First-principles data

formula & case & functional & result \\
\hline
NiAl (CsCl structure) Σ3 (112)[1-10] STGB containing Ta substituted for Ni & GB solute coverage = 2.49 atoms nm⁻² & r2SCAN & minimum Ta-Al distance 2.53 angstrom; minimum Ta-Ni distance 2.73 angstrom; q_Bader(Ta solute) -1.07 e; expansion normal to the boundary relative to the clean boundary 0.17 angstrom \\
Ta on the Al site at the Σ5 (210)[001] symmetric tilt grain boundary of L1_2 Al3Sc & GB solute coverage = 0.89 atoms nm⁻² & r2SCAN & minimum Ta-Al distance 2.71 angstrom; minimum Ta-Sc distance 2.96 angstrom; expansion normal to the boundary relative to the clean boundary 0.01 angstrom \\